Compound  Space group  Method  Result
ordered Hf$_{0.875}$Ti$_{0.125}$O$_{2}$  P1  r²SCAN  electron mass (at 31° from the normal to the ac plane) 11 m_e; electron mass (at 26° from a) 26 m_e
ordered Hf$_{0.25}$Zr$_{0.75}$Nb$_{2}$  R3m  r²SCAN  mean Bader charge (Hf) 1.04 e; mean Bader charge (Zr) 1.13 e; mean Bader charge (Nb) -0.55 e
YSbO$_{4}$  P-1  r²SCAN  elastic constant (C24) -14.9 GPa; elastic constant (C25) -2.5 GPa; elastic constant (C26) 1.6 GPa; elastic constant (C34) -14.4 GPa; elastic constant (C35) -1.0 GPa; elastic constant (C36) -4.2 GPa
GaSr$_{8}$Ge$_{2}$  C2/m  r²SCAN  quadrupole coupling size (Ge) 8.95 MHz; highest NQR line (Ge) 1.45 MHz